DFT results

We ran r2SCAN-D4//ωB97X-D3(BJ) on gaseous InH(OH) (name: hydrido(hydroxo)indium) (remark: not checked against measurements) and found that its vertical IP is 8.15 eV, its adiabatic IP is 7.22 eV, its vertical electron affinity EA_v is 1.19 eV, its AEA is 1.62 eV and its first VDE of the corresponding monoanion is 1.98 eV.
When K₂Au₃ (Immm, no. 71) (r2SCAN structure, axes a < b < c) is calculated with HSE06 + Boltzmann transport with a constant mean free path (remark: the same calculation in r2SCAN missed its lab check; so anisotropic that a polycrystal's value can lie far from the mean), the 295 K Hall concentration (unsigned, from the mean Hall coefficient) is 1.75 ×10²² cm⁻³ and the Hall mobility per nm of mean free path at 295 K is 1.32 cm²/(V s).
When an isolated pair of neutral Mn and Tl atoms (lowest electronic state found, relative to the separate atoms) is calculated with scalar-relativistic CCSD(T) (remark: not checked against measurements; lacks spin-orbit coupling, which matters here), the interaction energy at a separation of 1.6 Å is 17.34 eV, the interaction energy at a separation of 1.8 Å is 7.806 eV, the interaction energy at a separation of 2 Å is 3.519 eV, the interaction energy at a separation of 2.2 Å is 1.346 eV, the interaction energy at a separation of 2.4 Å is 0.321 eV and the interaction energy at a separation of 2.6 Å is -0.135 eV.
We ran PBEsol on r2SCAN geometries on Co on Ti's site in Ti5Si3 (P63/mcm) (the lowest of the inequivalent sites) (remark: not checked against measurements) and found that its dissolution energy of Co with elemental bulk Co and Ti as reference states is 0.75 eV.
We ran LAK on r2SCAN geometries on an In atom (bonded to 6 O at 2.10 to 2.36 Å) (the lower in coupling of 2 such) in a-In-Ga-O (cation ratio In:Ga = 1:1) (defect-free, quenched sample 3) (remark: such values missed their lab check, which had only other elements; a learned potential made the glass) and found that its ¹¹⁵In quadrupolar coupling constant C_Q is 73 MHz.
When inner-sphere complex formation in water ([Ce(H₂O)₈]³⁺ + F⁻ ⇌ [CeF(H₂O)₇]²⁺ + H₂O) is calculated with ωB97M-V/SMD//B3LYP-D4 with 12 explicit outer waters (remark: this method missed its lab check; the method's mean absolute error on like measurements is 1.8 log units; a structure keeps a stray imaginary mode), the base-10 logarithm of the binding constant K at 25 °C is 3.2 and the standard Gibbs free energy of reaction at 25 °C is -18.0 kJ/mol.
We ran DFT (r2SCAN) on an O atom (bonded to 1 In, 2 Ga and 1 Zn; to 1 In, 1 Ga and 1 Zn without the defect; 2.75 Å from the defect) at an O vacancy holding two H (charge +2; as one H on metal and a hydroxyl; the missing O was bonded to 1 In, 1 Ga and 2 Zn; nearest metals Ga at 1.8 Å, Zn at 2.1 Å, In at 2.3 Å, Zn at 2.5 Å and Zn at 3.3 Å) in a-InGaZnO₄ obtained at a quenching rate of 270 K ps⁻¹ (remark: such values missed their lab check; a learned potential made the glass) and found that its ¹⁷O NMR quadrupolar coupling parameter C_Q is 3.19 MHz and its electric field gradient asymmetry parameter is 0.55.
We ran transition-state theory on optB88-vdW//r2SCAN+rVV10 on tricarbonyl(2,3-dimethylbutadiene)ruthenium adsorbed on a full inhibitor layer of aniline (bound by aniline → C6H6N* + ½ H2; 1.9 per nm²) on clean (0001) facet of Ru (1.57 nm² cell, gas at 10 Pa) (remark: not checked against measurements; it binds more strongly between the inhibitors; with estimated vibrations) and found that its log10(equilibrium coverage) of the molecularly adsorbed species at 250 °C, as a fraction of sites and with reactions neglected is -6.3.